Calculated properties

Q: What does MACE-MPA-0 (machine-learned potential) give for InGaCuO₄ (space group R3m)?
A: The V/N is 12.0 A^3/atom.